First-principles data

Compound, Symmetry, System, Functional, Remark, Result
YSc4Pd5 (110), P4/mmm, d_slab = 9.4 Å, DFT-r2SCAN, -, mean distance to the nearest neighbour 2.737 Å; distance between the film's outermost nuclei 7.490 Å; shortest distance between two atoms 2.665 Å
GeSi11C2, R3m, "P on the C site (P_C) (site 1 of 2), 1 out of 6", DFT-HSE06, -, substitution energy -2.11 eV
Hf2CoNi3Si4, P-4m2, "neutral Ni-on-Hf antisite, 40-atom cell", DFT-PBEsol, -, density of states within about 0.4 eV of the Fermi level 0.616 states/eV per atom; net spin moment of the cell 0.000 μB; largest spin moment on one atom 0.000 μB
In4AlP2As3 (010), Cm, d_slab = 6.3 Å, DFT-HSE06, -, calculated smallest direct gap 1.348 eV
MnAu12Ag3, P4/mmm, "In on the Ag site (In_Ag) (site 1 of 2), 1 out of 6", vdW-DF2, -, density of states within about 0.4 eV of the Fermi level 0.319 states/eV per atom; spin polarisation near the Fermi level -13.81 %; net spin moment of the cell 8.738 μB; largest spin moment on one atom 4.183 μB
Rb2TiBr4I2 (010), C2/m, d_slab = 11.2 Å, DFT-HSE06, -, surface energy 0.06 J/m²
Rh2Pt9Au, P4/mmm, "neutral Au-on-Pt antisite (site 3 of 4), 24-atom cell, from the pure elements", DFT-r2SCAN, -, defect formation energy 0.41 eV
SrAg2Te2, P-3m1, -, DFT-PBEsol, without LO-TO splitting, top optical phonon 131 cm⁻¹
Ca3Pd2Ag (110), P4/mmm, d_slab = 5.0 Å, DFT-PBEsol, -, surface energy 0.68 J/m²
TiIr3, P63/mmc, "(10-11) surface, 9.6 Å film", SG4, -, density of states within about 0.2 eV of the Fermi level 0.818 states/eV per atom
HfPdCuIn, F-43m, "Mn on the Pd site (Mn_Pd), 1 out of 8", DFT-HSE06, -, density of states within about 0.4 eV of the Fermi level 0.293 states/eV per atom; spin polarisation near the Fermi level -15.98 %; net spin moment of the cell 4.538 μB; largest spin moment on one atom 4.327 μB
Ag8In2Sn, C2/m, -, PET-MAD-S 1.6 (machine-learned potential), -, energy of formation 0.00 eV per atom
CaFeNiAs2, I-4m2, -, PBEsol+DMFT, not the ground state, largest lasting moment of a d shell in the paramagnet 1.512 μB; largest instantaneous moment of a d shell 2.146 μB
Zr5In3, P63/mcm, "neutral Zr interstitial, 32-atom cell, Zr-rich", DFT-r2SCAN, -, defect formation energy 1.43 eV
LaCoO3 (100), Pnma, d_slab = 5.3 Å, DFT-HSE06, doubtful: it includes the strain energy of another functional's geometry, surface energy 1.35 J/m²
BaMgAg2In (100), I-4m2, d_slab = 4.5 Å, DFT-r2SCAN, doubtful, density of states within about 0.2 eV of the Fermi level 0.450 states/eV per atom